First-principles data

At the transition-state theory on r2SCAN+rVV10 level, an isolated Mo adatom on Cu(111) with 25% Sb in the top layer (remark: not checked against measurements; functionals disagree on its spin; the added element's arrangement is assumed) shows a site-to-site jump frequency per path along the easiest direction at 25 °C of 1.5e+09 s⁻¹, a site-to-site jump frequency per path along the easiest direction at 100 °C of 6.2e+09 s⁻¹, a site-to-site jump frequency per path along the easiest direction at 250 °C of 3e+10 s⁻¹ and a site-to-site jump frequency per path along the easiest direction at 400 °C of 7.3e+10 s⁻¹.
According to transition-state theory on PBEsol with r2SCAN+rVV10's prefactor, an isolated Cu adatom on Ru(0001) with 25% Ir in the top layer (remark: not checked against measurements; the added element's arrangement is assumed) has a site-to-site jump frequency per path along the easiest direction at 25 °C of 4.1e+09 s⁻¹, a site-to-site jump frequency per path along the easiest direction at 100 °C of 1.4e+10 s⁻¹ and a site-to-site jump frequency per path along the easiest direction at 250 °C of 5.9e+10 s⁻¹.
At the transition-state theory on RPBE level, an isolated Mo adatom on 1 ML pseudomorphic Ru/Mo(110) (remark: not checked against measurements; the added element's arrangement is assumed; the prefactor is assumed, and may be tenfold off) shows a site-to-site jump frequency per path along the easiest direction at 25 °C of 190 s⁻¹, a site-to-site jump frequency per path along the easiest direction at 100 °C of 31000 s⁻¹, a site-to-site jump frequency per path along the easiest direction at 250 °C of 1.1e+07 s⁻¹ and a site-to-site jump frequency per path along the easiest direction at 400 °C of 3.1e+08 s⁻¹.